orthorhombic Au1 Cu1 Sn2 [Imm2], [010] axis strained uniaxially by -1% by PBEsol -> electronic density of states near the Fermi level (within about 0.2 eV) 0.307 states/eV per atom, E_strained − E_unstrained 0.965 meV per atom, longitudinal stress in uniaxial tension (+) or compression (−) -1.432 GPa